Calculated properties

r²SCAN+rVV10 run on amorphous HfO₂ with 6.7 OH/nm², reaction O-H* + HfCpCl3 → O-HfCl3* + CpH (HfCpCl3 = trichloro(cyclopentadienyl)hafnium) at a full inhibitor layer of acetylacetone (enol) (bound by Hacac + OH* → C5H7O2* + H2O; 3.3 per nm²), 1.19 nm² cell (remark: a surface atom is drawn up, over an unknown barrier; an unconfirmed saddle; one patch of a glass that a learned potential made) finished: Bader charge of the reacting O atom at the transition state = -1.26 e, Bader charge of the reacting H atom at the transition state = 0.39 e, Bader charge of the reacting Hf atom at the transition state = 2.46 e, Bader charge of the reacting C atom at the transition state = -0.19 e
HSE06-D3(BJ)//r²SCAN+rVV10 run on amorphous SiO₂ with 4.1 OH/nm², bis(1-dimethylamino-2-propoxo)copper adsorbed on a full inhibitor layer of (dimethylamino)trimethylsilane (bound by SiMe3(NMe2) + H* → SiC3H9* + C2H7N; 2.8 per nm²), less one molecule per cell,, 1.45 nm² cell (remark: not checked against measurements; one patch of a glass that a learned potential made; the slab has a lower form) finished: molecular adsorption energy (negative if bound) = -1.13 eV
optB88-vdW//r²SCAN+rVV10 run on bare W(110), reaction C7H18NSi* + H2O → SiMe3(NEt2) + OH* at a full inhibitor layer of (diethylamino)trimethylsilane (bound by SiMe3(NEt2) → SiC7H18N* + ½ H2; 2.0 per nm²), 1.48 nm² cell (remark: r2SCAN+rVV10 missed its lab check on layers' densities and losses) finished: activation barrier (from the adsorbed state) = 0.83 eV, transition-state energy (relative to the separated reactants) = 0.58 eV, reaction energy (from the separated reactants to the adsorbed products) = -1.14 eV, reaction energy (from the separated reactants to the separated products) = -0.09 eV, reaction energy (from the separated reactants to the separated products, with the surface annealed) = -0.16 eV, desorption energy of the gaseous product = 1.05 eV
transition-state theory on r²SCAN+rVV10 run on bare TiN(100), bis(acetylacetonato)dicarbonylruthenium adsorbed on a full inhibitor layer of bis(dimethylamino)dimethylsilane (bound by SiMe2(NMe2)2 → SiC4H12N* + C2H6N*; 1.1 per nm²), 1.78 nm² cell (remark: not checked against measurements; with estimated vibrations) finished: Arrhenius activation energy of molecular desorption (250 °C) = 1.17 eV, log10 of the prefactor of molecular desorption in s⁻¹ (250 °C) = 22.1, log10 of the rate constant of molecular desorption in s⁻¹ (150 °C) = 8.1, log10 of the rate constant of molecular desorption in s⁻¹ (250 °C) = 10.8, log10 of the rate constant of molecular desorption in s⁻¹ (350 °C) = 12.6